First-principles data

Crystal & Space group & Case & Theory & Energy relative to the unstrained cell [meV/atom] & Mean in-plane stress, positive in tension [GPa] \\
\hline
Ca2Ni6SnC & R-3m & +2.4% biaxial strain in the (0001) plane & PBEsol & 8.332 & 3.507 \\